Formula, System, Theory, Remark, Bond cleavage energy at 0 K [eV]
gas-phase dissociation Rh(Me-amd)(CO) → Rh(Me-amd) + CO, "Me-amd: N,N'-dimethylacetamidinato", B2GP-PLYP-D3(BJ)//ωB97X-D3(BJ), not checked against measurements; a ground state's spin is unsure; spin-contaminated, 2.74